{"compound": "C₆H₁₄N₄O₈S₂", "space_group": "Cc", "method": "HSE06", "theoretical smallest valence-to-conduction band separation at the same k-point [eV]": 4.65, "theoretical band gap including spin-orbit coupling [eV]": 4.65}
{"compound": "Gd₄GaSbS₉", "space_group": "Aea2", "method": "HSE06", "theoretical smallest valence-to-conduction band separation at the same k-point [eV]": 3.18, "theoretical band gap including spin-orbit coupling [eV]": 3.06, "measured": "band gap = 2.41 eV (orthorhombic)"}
{"compound": "(H₃O)(HF)₃F", "space_group": "P1̄", "method": "HSE06", "theoretical smallest valence-to-conduction band separation at the same k-point [eV]": 9.95, "theoretical band gap including spin-orbit coupling [eV]": 9.81}
{"compound": "MgCr₂O₇ (magnesium dichromate)", "space_group": "P2₁", "method": "HSE06", "theoretical smallest valence-to-conduction band separation at the same k-point [eV]": 3.69, "theoretical band gap including spin-orbit coupling [eV]": 3.67}
{"compound": "UCl₃·7H₂O", "space_group": "P1̄", "method": "HSE06", "theoretical smallest valence-to-conduction band separation at the same k-point [eV]": 2.79}
{"compound": "K2AgYbCl6", "space_group": "R-3m", "method": "HSE06", "theoretical smallest valence-to-conduction band separation at the same k-point [eV]": 2.55}
{"compound": "Sr₃AsP", "space_group": "P2₁/c", "method": "HSE06", "theoretical smallest valence-to-conduction band separation at the same k-point [eV]": 1.15, "theoretical band gap including spin-orbit coupling [eV]": 1.14}
{"compound": "LiTl3Ce2S6", "space_group": "C2/m", "method": "HSE06", "theoretical smallest valence-to-conduction band separation at the same k-point [eV]": 1.51, "theoretical band gap including spin-orbit coupling [eV]": 1.40, "theoretical minimum direct band gap with spin-orbit coupling [eV]": 1.40}
{"compound": "AgPd2AuO4", "space_group": "P2/m", "method": "HSE06", "theoretical smallest valence-to-conduction band separation at the same k-point [eV]": 1.20, "theoretical band gap including spin-orbit coupling [eV]": 0.47, "theoretical minimum direct band gap with spin-orbit coupling [eV]": 1.08}
{"compound": "CsGdS2", "space_group": "P63/mmc", "method": "HSE06", "theoretical smallest valence-to-conduction band separation at the same k-point [eV]": 3.12}
{"compound": "CaCu₃Mn₃RuO₁₂", "space_group": "R3̄", "method": "HSE06", "theoretical smallest valence-to-conduction band separation at the same k-point [eV]": 1.11}
{"compound": "Rb₃Ag₂CeF₉", "space_group": "P3̄m1", "method": "HSE06", "theoretical smallest valence-to-conduction band separation at the same k-point [eV]": 1.34, "theoretical band gap including spin-orbit coupling [eV]": 1.23, "theoretical minimum direct band gap with spin-orbit coupling [eV]": 1.23}
{"compound": "Cs₃CeSc₂S₆", "space_group": "C2/m", "method": "HSE06", "theoretical smallest valence-to-conduction band separation at the same k-point [eV]": 2.51}
{"compound": "C₂₉H₃₅NO₆", "space_group": "P1", "method": "r2SCAN+rVV10", "theoretical smallest valence-to-conduction band separation at the same k-point [eV]": 3.41}
{"compound": "C₆H₈Mn₃O₁₀P₂", "space_group": "P2₁/c", "method": "HSE06", "theoretical smallest valence-to-conduction band separation at the same k-point [eV]": 4.70}
{"compound": "CsHgPuSe₃", "space_group": "Cmcm", "method": "r2SCAN+rVV10", "theoretical smallest valence-to-conduction band separation at the same k-point [eV]": 0.79, "theoretical band gap including spin-orbit coupling [eV]": 0.60}
{"compound": "Ba3SiN3H", "space_group": "Cmce", "method": "HSE06", "theoretical smallest valence-to-conduction band separation at the same k-point [eV]": 2.35, "theoretical band gap including spin-orbit coupling [eV]": 2.30}
{"compound": "CaPbZn2F8", "space_group": "I-4", "method": "HSE06", "theoretical smallest valence-to-conduction band separation at the same k-point [eV]": 6.55, "theoretical band gap including spin-orbit coupling [eV]": 6.17, "theoretical minimum direct band gap with spin-orbit coupling [eV]": 6.19}
{"compound": "MnH2S2", "space_group": "C2/m", "method": "r2SCAN+rVV10", "theoretical smallest valence-to-conduction band separation at the same k-point [eV]": 0.59}
{"compound": "GeSCl", "space_group": "Cm", "method": "HSE06", "theoretical smallest valence-to-conduction band separation at the same k-point [eV]": 2.64, "theoretical band gap including spin-orbit coupling [eV]": 2.41}
{"compound": "C₁₆H₁₄N₂O₂", "space_group": "P1̄", "method": "r2SCAN+rVV10", "theoretical smallest valence-to-conduction band separation at the same k-point [eV]": 2.17}
{"compound": "C₇H₁₃NO₂", "space_group": "P1̄", "method": "r2SCAN+rVV10", "theoretical smallest valence-to-conduction band separation at the same k-point [eV]": 5.38}
{"compound": "Na₃Er₃ZrS₈", "space_group": "R3̄m", "method": "r2SCAN", "remark": "4f levels left out", "theoretical smallest valence-to-conduction band separation at the same k-point [eV]": 2.20}
{"compound": "KLaIn₂Br₆", "space_group": "R3", "method": "r2SCAN+rVV10", "theoretical smallest valence-to-conduction band separation at the same k-point [eV]": 3.32}